Calculated properties

When Ru3Ga4 (C2/m, no. 12) (-1% equibiaxial strain in (100)) is calculated with revPBE, the D(E) averaged from about 0.2 eV below to about 0.2 eV above EF is 0.746 states/eV per atom.

When Ba2TiNbO6 (P4/mmm, no. 123) is calculated with r2SCAN, the D(E) averaged from about 0.2 eV below to about 0.2 eV above EF is 0.203 states/eV per atom.

When FePt (Pm-3m) is calculated with r2SCAN (remark: not the ground state), the D(E) averaged from about 0.2 eV below to about 0.2 eV above EF is 1.118 states/eV per atom, the avg. Fermi velocity vF is 3.758 10⁵ m/s, the spin polarisation near the Fermi level is -72.43 % and the largest on-site spin moment is 3.254 Bohr magnetons. Experimentally, FePt (CuAuI type, P4/mmm) has an ordered moment of 2.8 μB (for Fe, 300 K, ordered, moment parallel to c, neutron diffraction).

We ran PBE on Cr2Nb3N5 (P-6m2) and found that its D(E) averaged from about 0.2 eV below to about 0.2 eV above EF is 0.419 states/eV per atom.

When ErNb (P-6m2, no. 187) is calculated with r2SCAN+D3(BJ), the D(E) averaged from about 0.2 eV below to about 0.2 eV above EF is 2.928 states/eV per atom, the avg. Fermi velocity vF is 1.422 10⁵ m/s, the spin polarisation near the Fermi level is -67.24 % and the largest on-site spin moment is 2.766 Bohr magnetons.

We ran PBE on PtAg (P63/mmc, no. 194) (at the lattice parameters of CoAg) (remark: doubtful) and found that its D(E) averaged from about 0.2 eV below to about 0.2 eV above EF is 0.337 states/eV per atom.

When Sc4PtZn (C2/m, no. 12) is calculated with PBEsol, the D(E) averaged from about 0.2 eV below to about 0.2 eV above EF is 1.363 states/eV per atom.

We ran PBEsol on CsCl-type ScAl and found that its D(E) averaged from about 0.2 eV below to about 0.2 eV above EF is 0.408 states/eV per atom, its avg. Fermi velocity vF is 4.488 10⁵ m/s, its VRH shear modulus G is 44.18 GPa, its polycrystalline Young's modulus (Hill) is 112.4 GPa, its elastic constant C11 is 98.40 GPa and its elastic constant C12 is 74.21 GPa.

We ran PBE on Ir2Pd (I4/mmm, no. 139) (under uniaxial strain of -3% in the [001] direction) and found that its D(E) averaged from about 0.2 eV below to about 0.2 eV above EF is 1.263 states/eV per atom, its energy difference ΔE with respect to the unstrained lattice is 10.27 meV per atom and its σ_uniaxial (tensile > 0) is -7.762 GPa.

When MnMo3P4 (P-6m2, no. 187) (under 5 GPa) is calculated with PBE, the D(E) averaged from about 0.2 eV below to about 0.2 eV above EF is 0.480 states/eV per atom, the spin polarisation near the Fermi level is -2.99 % and the largest on-site spin moment is 0.502 Bohr magnetons.

When CoPtPdNi (Pmmm) is calculated with r2SCAN, the D(E) averaged from about 0.2 eV below to about 0.2 eV above EF is 0.941 states/eV per atom, the avg. Fermi velocity vF is 3.523 10⁵ m/s, the spin polarisation near the Fermi level is -69.81 % and the largest on-site spin moment is 2.222 Bohr magnetons.

When ZrReS4 (P-6m2, no. 187) (+0.5% equibiaxial strain in (0001)) is calculated with PBE+D3(BJ), the D(E) averaged from about 0.2 eV below to about 0.2 eV above EF is 0.584 states/eV per atom, the energy difference ΔE with respect to the unstrained lattice is 0.559 meV per atom and the direction-averaged in-plane stress σip (positive for tension) is 1.154 GPa.

We ran PBE on BaRuO2S (P4/mmm) and found that its D(E) averaged from about 0.2 eV below to about 0.2 eV above EF is 0.625 states/eV per atom and its spin polarisation near the Fermi level is 0.21 %.

We ran r2SCAN on IrIn (Pm-3m, no. 221) (+3% equibiaxial strain in (001)) and found that its D(E) averaged from about 0.2 eV below to about 0.2 eV above EF is 0.560 states/eV per atom and its avg. Fermi velocity vF is 3.895 10⁵ m/s.

We ran PBEsol on MoC (Cmcm, no. 63) (at the lattice parameters of MoB) and found that its D(E) averaged from about 0.2 eV below to about 0.2 eV above EF is 0.497 states/eV per atom and its avg. Fermi velocity vF is 5.239 10⁵ m/s.

We ran PBE on Co3PbC (Pm-3m, no. 221) and found that its D(E) averaged from about 0.2 eV below to about 0.2 eV above EF is 0.772 states/eV per atom, its spin polarisation near the Fermi level is -22.24 %, its VRH shear modulus G is 75.21 GPa, its polycrystalline Young's modulus (Hill) is 198.2 GPa, its elastic constant C11 is 301.6 GPa and its elastic constant C12 is 121.0 GPa.

We ran r2SCAN+D3(BJ) on Ga3AlN3P (P3m1, no. 156) and found that its D(E) averaged from about 0.2 eV below to about 0.2 eV above EF is 0.055 states/eV per atom.

We ran LDA on Ga3NAs2 (P3m1, no. 156) and found that its D(E) averaged from about 0.2 eV below to about 0.2 eV above EF is 0.097 states/eV per atom, its VRH shear modulus G is 41.77 GPa, its polycrystalline Young's modulus (Hill) is 108.2 GPa, its elastic constant C11 is 138.0 GPa, its elastic constant C12 is 65.47 GPa and its elastic constant C13 is 49.78 GPa.

When Fe2Co2Ni (I4mm, no. 107) is calculated with PBE, the D(E) averaged from about 0.2 eV below to about 0.2 eV above EF is 1.229 states/eV per atom, the spin polarisation near the Fermi level is -75.77 % and the largest on-site spin moment is 2.613 Bohr magnetons.

When MgAu4Sn (F-43m, no. 216) is calculated with PBE, the D(E) averaged from about 0.2 eV below to about 0.2 eV above EF is 0.364 states/eV per atom.

We ran WC on VNbC2 (P-6m2, no. 187) (under 5 GPa) and found that its D(E) averaged from about 0.2 eV below to about 0.2 eV above EF is 0.819 states/eV per atom, its avg. Fermi velocity vF is 2.861 10⁵ m/s, its spin polarisation near the Fermi level is 0.88 % and its largest on-site spin moment is 0.397 Bohr magnetons.

When HfCd3 (I4/mmm, no. 139) (at the lattice parameters of HfAl3) is calculated with r2SCAN, the D(E) averaged from about 0.2 eV below to about 0.2 eV above EF is 0.570 states/eV per atom.

When Sr2TiNbO6 (P4/mmm, no. 123) is calculated with PBEsol, the D(E) averaged from about 0.2 eV below to about 0.2 eV above EF is 0.197 states/eV per atom.

When ordered TaSe0.5S0.5 (P-6m2, no. 187) is calculated with PBEsol, the D(E) averaged from about 0.2 eV below to about 0.2 eV above EF is 0.649 states/eV per atom and the avg. Fermi velocity vF is 5.222 10⁵ m/s.